{"compound": "GdZnGa(11-24) slab", "space_group": "P63/mmc, no. 194", "method": "r2SCAN", "surface energy per unit area [J/m²]": 1.26}
{"compound": "K6Si10O23", "space_group": "Amm2", "system": "(011) surface", "method": "r2SCAN", "remark": "may be polar", "surface energy per unit area [J/m²]": 1.49}